Formula & Case & Theory & Remark & Result \\
\hline
β-Si3N4(0001) with 6.0 NH2 and 6.0 NH per nm² & band of the bend of NH bonded to two Si (3 modes per cell) at the reacting site before the step N-H* + HfCl4 → N-HfCl3* + HCl, 1.5 nm² cell & r2SCAN+rVV10 & such values missed their lab check in r2SCAN+rVV10 & ω_harm (lowest mode of the band) 1208 cm-1; upper end of the band's harmonic frequency range 1229 cm-1; harmonic wavenumber for polarization perpendicular to the surface 1226 cm-1; harmonic vibrational wavenumber for polarisation in the surface plane 1214 cm-1 \\
HfO₂ (amorphous, surface OH: 6.7 nm⁻²) & band of the antisymmetric deformation of CH3 bonded to Si (6 modes per cell) at the reacting site after the step O-H* + SiMe3(NMe2) → O-SiMe3* + HNMe2, 1.2 nm² supercell & r2SCAN+rVV10 & such values missed their lab check in r2SCAN+rVV10; one small patch, and a learned potential made the glass; the product may have lower forms & ω_harm (lowest mode of the band) 1435 cm-1; upper end of the band's harmonic frequency range 1465 cm-1 \\
SiO₂ (amorphous, surface OH: 4.1 nm⁻²) & band of the rock of CH3 bonded to O (mixed with the bend of OH bonded to Si; 7 modes per cell) at the reacting site before the step O-H* + O-Hf(OMe)3* → (O)2Hf(OMe)2* + MeOH (earlier: Hf(OMe)4 monomer binds at O-H and loses OMe as MeOH), 1.5 nm² supercell & r2SCAN+rVV10 & such values missed their lab check in r2SCAN+rVV10; one small patch, and a learned potential made the glass & ω_harm (lowest mode of the band) 1173 cm-1; upper end of the band's harmonic frequency range 1193 cm-1 \\
otherwise hydrogen-covered germanium (110) face & band of the bend of GeH bonded to three Ge (4 modes per cell) beside the reacting site before the step H2S(g) → SH* + H* (at two bonded surface atoms (bare Ge and bare Ge)), 1.4 nm² supercell & r2SCAN+rVV10 & - & ω_harm (lowest mode of the band) 569 cm-1; upper end of the band's harmonic frequency range 580 cm-1 \\
hydroxylated α-Al₂O₃(11̄02) (4.1 terminal OH/nm², 4.1 bridging OH/nm²) & band of the bend of OH bonded to three Al (the highest in wavenumber of 4 such; 2 modes per cell) at the reacting site after the step O-H* + SiMe3(NMe2) → O-SiMe3* + HNMe2, 1.2 nm² supercell & r2SCAN+rVV10 & such values missed their lab check in r2SCAN+rVV10; the product may have lower forms & ω_harm (lowest mode of the band) 1222 cm-1; upper end of the band's harmonic frequency range 1236 cm-1 \\
4H-SiC(0001) slab with one OH adsorbed on every first-layer Si atom & band of the bend of OH bonded to Si (the lower in wavenumber of 2 such; 10 modes per cell) at the reacting site before the step O-H* + HfCl4 → O-HfCl3* + HCl, 1.0 nm² supercell & r2SCAN+rVV10 & an idealized termination & ω_harm (lowest mode of the band) 985 cm-1; upper end of the band's harmonic frequency range 1019 cm-1 \\
Ru(0001), with a quarter layer of O in hcp hollows (2×2) & band of the C-H stretch of CH bonded to two C and Pt (the higher in wavenumber of 2 such; 3 modes per cell) at the reacting site after the step Pt(MeCp)Me3 → Pt(MeCp)Me2* + Me*, 1.0 nm² supercell & r2SCAN+rVV10 & such values missed their lab check in r2SCAN+rVV10; the product may have lower forms & ω_harm (lowest mode of the band) 3207 cm-1; upper end of the band's harmonic frequency range 3235 cm-1 \\
otherwise H-covered Si(110) & band of the umbrella of GeH3 bonded to Si (2 modes per cell) at the reacting site after the step Ge2H6(g) → GeH3* + GeH3* (at two top atoms that face each other across a trough (bare Si and bare Si)), 1.3 nm² cell & r2SCAN+rVV10 & the product may have lower forms & ω_harm (lowest mode of the band) 764 cm-1; upper end of the band's harmonic frequency range 791 cm-1; harmonic wavenumber for polarization perpendicular to the surface 791 cm-1; harmonic vibrational wavenumber for polarisation in the surface plane 764 cm-1 \\
saturated AlN(101̄0) with one Al–NH₂ bond per topmost Al and one N–H bond per topmost N & band of the rock of NH2 bonded to Al (mixed with the Al-N stretch of NH2 bonded to Al; 4 modes per cell) at the reacting site after the step N-H* + N-Hf(NH2)3* → (N)2Hf(NH2)2* + NH3 (earlier: HfCl4 binds at N-H and loses Cl as HCl, then NH3 replaces the grafted group's Cl with NH2, releasing HCl (three times)), 0.9 nm² supercell & r2SCAN+rVV10 & the product may have lower forms & ω_harm (lowest mode of the band) 706 cm-1; upper end of the band's harmonic frequency range 755 cm-1; harmonic wavenumber for polarization perpendicular to the surface 745 cm-1; harmonic vibrational wavenumber for polarisation in the surface plane 717 cm-1 \\
pristine Rh(111) slab & band of the antisymmetric Rh-O stretch of O bonded to C and three Rh (mixed with the skeletal bend at Rh bonded to O and 9 Rh; 2 modes per cell) at the reacting site before the step OMe* → O* + CH3* (earlier: OMe is adsorbed alone), 1.0 nm² supercell & r2SCAN+rVV10 & such values missed their lab check in r2SCAN+rVV10 & ω_harm (lowest mode of the band) 328 cm-1; upper end of the band's harmonic frequency range 335 cm-1 \\
pristine Ir(111) slab & band of the skeletal bend at N bonded to two C, Hf and Ir (mixed with the skeletal bend at Hf bonded to three Ir and three N; the lower in wavenumber of 2 such; 2 modes per cell) at the reacting site after the step Hf(NMe2)4 → Hf(NMe2)3* + NMe2*, 1.0 nm² supercell & r2SCAN+rVV10 & such values missed their lab check in r2SCAN+rVV10; the product may have lower forms & ω_harm (lowest mode of the band) 439 cm-1; upper end of the band's harmonic frequency range 454 cm-1 \\
W(110) with O occupying threefold hollows at half-monolayer coverage, (2×1) & band of the rock of CH3 bonded to Si (the highest in wavenumber of 3 such; 3 modes per cell) at the reacting site after the step SiMe3(NMe2) → SiMe3* + NMe2*, 1.1 nm² supercell & r2SCAN+rVV10 & such values missed their lab check in r2SCAN+rVV10; the product may have lower forms & ω_harm (lowest mode of the band) 843 cm-1; upper end of the band's harmonic frequency range 856 cm-1 \\
InGaZnO₄ (amorphous, surface OH: 6.9 nm⁻²) & band of the antisymmetric C-H stretch of CH3 bonded to Si (6 modes per cell) at the reacting site after the step O-H* + SiMe3(NMe2) → O-SiMe3* + HNMe2, 1.2 nm² supercell & r2SCAN+rVV10 & such values missed their lab check in r2SCAN+rVV10; one small patch, and a learned potential made the glass; the product may have lower forms & ω_harm (lowest mode of the band) 3061 cm-1; upper end of the band's harmonic frequency range 3099 cm-1 \\